First-principles data

wurtzite GaN with In on 16.7% of the cation sites, (0001) film at +2% biaxial strain, one quasi-random Ga40In8N48 cell, single domain | LDA (remark: the same calculation in r2SCAN+rVV10 missed its lab check) | d33,f (clamped film, out-of-plane) 3.51 pm/V
titanium-doped ZrO2 in the polar Pca2_1 phase, Ti on 12.5% of cation sites, σ = 0, Zr28Ti4O64 SQS (one configuration), monodomain, direction 1 = longest axis, direction 3 = +P defined from the fluorite structure | LDA (remark: not checked against measurements) | clamped-film piezoelectric coefficient d33,f along c -6.00 pm/V
indium-doped HfO2 in the polar Pca2_1 phase, In on 6.25% of cation sites with compensating V_O on 1.56% of O sites, Hf30In2O63 SQS (one configuration), (001) film, in-plane strain 0% biaxial, single domain, long axis labelled 1, polarization axis labelled 3 with its sense taken from the fluorite parent | r2SCAN (remark: not checked against measurements) | d33,f (clamped film, out-of-plane) -2.68 pm/V
aluminum-doped HfO2 in the polar Pca2_1 phase, Al on 6.25% of cation sites with compensating V_O on 1.56% of O sites, Hf30Al2O63 SQS (one configuration), (001) film, in-plane strain -1% biaxial, single domain, long axis labelled 1, polarization axis labelled 3 with its sense taken from the fluorite parent | PBEsol (remark: not checked against measurements) | d33,f (clamped film, out-of-plane) -2.26 pm/V
AlN (wurtzite), Zn content 8.33% and Zr content 8.33% of cation sites, (0001)-oriented film at -2% biaxial strain, single Al40Zn4Zr4N48 special quasirandom structure, monodomain | LDA (remark: the same calculation in r2SCAN+rVV10 missed its lab check) | d33,f (clamped film, out-of-plane) 4.26 pm/V
magnesium-doped Hf0.5Zr0.5O2 in the polar Pca2_1 phase, Mg on 3.12% of cation sites with compensating V_O on 1.56% of O sites, Zr16Hf15MgO63 SQS (one configuration), (111) film, in-plane strain -2% biaxial, single domain, long axis labelled 1, polarization axis labelled 3 with its sense taken from the fluorite parent | LDA (remark: not checked against measurements) | d33,f (clamped film, out-of-plane) -2.82 pm/V
noncentrosymmetric orthorhombic Pca2₁ polymorph of Hf0.5Zr0.5O2, Hf16Zr16O64 SQS (one configuration), (011) film, in-plane strain +3% biaxial, single domain, long axis labelled 1, polarization axis labelled 3 with its sense taken from the fluorite parent | LDA (remark: not checked against measurements) | d33,f (clamped film, out-of-plane) -3.38 pm/V
wurtzite GaN with Gd on 33.3% of the cation sites, (0001) film at -3% biaxial strain, one quasi-random Ga32Gd16N48 cell, single domain | r2SCAN (remark: the same calculation in r2SCAN+rVV10 missed its lab check) | d33,f (clamped film, out-of-plane) 2.38 pm/V